| formula | space group | system | functional | result |
|---|---|---|---|---|
| Hf5Zn3 | P4/mmm | neutral Zn vacancy (8-fold site), 32-atom cell | r2SCAN | average outward displacement of the defect's nearest neighbors -0.091 Å; maximum host-atom displacement 0.102 Å |
| La2PbI2 | P-3m1 | two-dimensional (2D) nanosheet, 1 layer | r²SCAN+D3(BJ) | hole eff. mass (directional harmonic avg.) 0.555 m_0 |